{"formula": "CH3O/Ru(10-15) precovered with dmbd at a density of 1.2 nm⁻²", "case": "1.69 nm² cell, dmbd: 2,3-dimethylbutadiene", "xc": "rev-vdW-DF2", "remark": "this method missed its lab check on clean surfaces; the clean surface's cell may differ in width", "change in adsorption energy relative to the clean surface (positive = weaker binding) [eV]": -0.03}
{"formula": "CH3OH adsorbed on Mo(110) precovered with 1.1 PhMe per nm²", "case": "1.75 nm² cell", "xc": "rev-vdW-DF2", "remark": "this method missed its lab check on clean surfaces; the clean surface's cell may differ in width", "change in adsorption energy relative to the clean surface (positive = weaker binding) [eV]": 0.09}